PET-OMAD-S (machine-learned potential) predicts that neutral Ga_i in ordered In0.4Ga0.6N (I-4m2) (50-atom supercell, referenced to the pure elements) has a formation energy of 4.6 eV.
PBEsol gives neutral Mg_Al (12-fold site) in Al5Mg7Sr (Cm) (26-atom supercell, referenced to the pure elements) a formation energy of 0.0 eV.
vdW-DF-cx gives neutral V_Zn in ordered Mg0.25Cd0.25Zn0.5O (Pmm2) (32-atom supercell, referenced to the pure elements) (remark: doubtful: it includes the strain energy of another functional's geometry) a formation energy of 6.2 eV.
r2SCAN+rVV10 predicts that neutral Se_W (site 2 of 3) in W3TaS2Se6 (Pm) (24-atom supercell, referenced to the pure elements) has a formation energy of 3.9 eV.
r2SCAN predicts that a neutral Ca-on-Pt antisite (next to 6 Ca and 3 Ge) in CaPtGe (P31m) (27-atom cell, from the pure elements) has a formation energy of 3.1 eV.
r2SCAN gives a neutral O interstitial in Y2Sc4O9 (Cm) (30-atom cell, from the pure elements) a formation energy of 1.1 eV.
SevenNet-l3i5 (machine-learned potential) predicts that neutral C_i in Pd3Pt (I4/mmm) (32-atom simulation cell, Pd-rich chemical potentials) has a formation energy of 1.2 eV.
PBEsol predicts that neutral Zr_Au (site 1 of 2) in ordered Zr1.5Ti1.5Au (Pmm2) (32-atom supercell, referenced to the pure elements) has a formation energy of 2.3 eV.
r2SCAN+rVV10 gives a neutral Al-on-Pd antisite in Mg3Pd4Al (I4/mmm) (32-atom cell, from the pure elements) a formation energy of 1.4 eV.
r2SCAN predicts that neutral V_Sb (site 3 of 7) in Al2Ga3In2Sb7 (Imm2) (28-atom supercell, referenced to the pure elements) has a formation energy of 2.5 eV.
MACE-MPA-0 (machine-learned potential) gives neutral V_Ga (site 5 of 6) in Ga6N2PAs3 (P1) (24-atom supercell, referenced to the pure elements) a formation energy of 1.8 eV.
HSE06 gives a neutral N vacancy (next to 4 Ti) in HfTi2N4 (Cmcm) (42-atom cell, from the pure elements) (remark: doubtful: it includes the strain energy of another functional's geometry) a formation energy of 1.8 eV.
HSE06 gives neutral Pb_Ca (site 1 of 2) in PbZrCa2O6 (R3) (40-atom supercell, referenced to the pure elements) a formation energy of 4.7 eV.
r2SCAN predicts that neutral V_Te (site 1 of 3) in ordered CdSe0.375Te0.625 (Cm) (32-atom supercell, referenced to the pure elements) has a formation energy of 2.6 eV.
HSE06 gives neutral V_Sc (6-fold site) in ZnSc2O4 (R3m) (28-atom supercell, referenced to the pure elements) (remark: doubtful: it includes the strain energy of another functional's geometry) a formation energy of 13.7 eV.
HSE06 gives a neutral Rh-on-Au antisite in NbRhAu (I4mm) (27-atom cell, from the pure elements) (remark: doubtful: it includes the strain energy of another functional's geometry) a formation energy of -0.6 eV.